First-principles data

We ran G0W0 from r2SCAN on SrGeO3 (P-1) and found that its computed excess of the least direct gap over the band gap by G0W0, before the exciton is 0.14 eV.
We ran G0W0 from r2SCAN on CsCuCd2Se3 (Ama2) and found that its computed excess of the least direct gap over the band gap by G0W0, before the exciton is 0.00 eV.
When AgZnVO4 (I-4) is calculated with G0W0 from r2SCAN, the computed excess of the least direct gap over the band gap by G0W0, before the exciton is 0.16 eV.
When W2PSe4Cl3 (R3) is calculated with G0W0 from r2SCAN, the computed excess of the least direct gap over the band gap by G0W0, before the exciton is 0.00 eV.
We ran G0W0 from r2SCAN on NaSiC2 (P-3m1) and found that its computed excess of the least direct gap over the band gap by G0W0, before the exciton is 0.00 eV.
When CaLa2Te4 (I-42d) is calculated with G0W0 from r2SCAN, the computed excess of the least direct gap over the band gap by G0W0, before the exciton is 0.02 eV.
When CsAu(OH)2 (P1) is calculated with G0W0 from r2SCAN, the computed excess of the least direct gap over the band gap by G0W0, before the exciton is 0.27 eV.